* PbZrSn2O8 (space group No. 35): TPSS (remark: doubtful: it includes the strain energy of another functional's geometry) enthalpy of mixing ΔH_mix from the Cmmm end members PbSn3O8 and PbZr3O8 9.711 meV/atom